Simulation summary

According to G0W0 with the Wannier-Mott model (from r2SCAN), Zr5O6S4 (I4/mmm) (remark: with the binding by the Wannier-Mott model) has a calculated optical gap by G0W0 and the Bethe-Salpeter equation of 2.14 eV and an energy of the lowest direct exciton by G0W0 and the Bethe-Salpeter equation of 2.14 eV.

At the G0W0 with the Wannier-Mott model (from r2SCAN) level, ZnBe4Se5 (P21) (remark: estimated for the indirect exciton, with the direct one at 4.84 eV, and with the binding by the Wannier-Mott model) shows a calculated optical gap by G0W0 and the Bethe-Salpeter equation of 4.53 eV.

According to G0W0 with the Bethe-Salpeter equation (from r2SCAN), K2CdH4 (Pnma) has a calculated optical gap by G0W0 and the Bethe-Salpeter equation of 5.52 eV, an energy of the lowest direct exciton by G0W0 and the Bethe-Salpeter equation of 5.55 eV and a calculated binding energy of the exciton that the optical gap counts of 0.83 eV.

At the G0W0 with the Bethe-Salpeter equation (from r2SCAN) level, phenacite-type Li2WO4 shows a calculated optical gap by G0W0 and the Bethe-Salpeter equation of 5.37 eV, an energy of the lowest direct exciton by G0W0 and the Bethe-Salpeter equation of 5.37 eV and a calculated binding energy of the exciton that the optical gap counts of 2.76 eV. When Li2WO4 (R-3) is measured, the optical gap is 3.5 eV (indirect-transition Tauc fit, Kubelka-Munk Tauc plot).

At the G0W0 with the Bethe-Salpeter equation (from r2SCAN) level, LiZn2Ta2F15 (R-3c) shows a calculated optical gap by G0W0 and the Bethe-Salpeter equation of 7.39 eV, an energy of the lowest direct exciton by G0W0 and the Bethe-Salpeter equation of 7.40 eV and a calculated binding energy of the exciton that the optical gap counts of 1.50 eV.

At the G0W0 with the Bethe-Salpeter equation (from r2SCAN) level, AsS2 (P21) shows a calculated optical gap by G0W0 and the Bethe-Salpeter equation of 2.19 eV, an energy of the lowest direct exciton by G0W0 and the Bethe-Salpeter equation of 2.19 eV and a calculated binding energy of the exciton that the optical gap counts of 0.17 eV.

According to G0W0 with the Bethe-Salpeter equation (from r2SCAN), α-V2O5 (remark: estimated for the indirect exciton, with the direct one at 2.57 eV) has a calculated optical gap by G0W0 and the Bethe-Salpeter equation of 2.25 eV. As measured, it has a band gap of 2.2 eV.

According to G0W0 with the Bethe-Salpeter equation (from r2SCAN), Na3O(N3) (P4/mbm) (remark: estimated for the indirect exciton, with the direct one at 3.41 eV) has a calculated optical gap by G0W0 and the Bethe-Salpeter equation of 3.27 eV.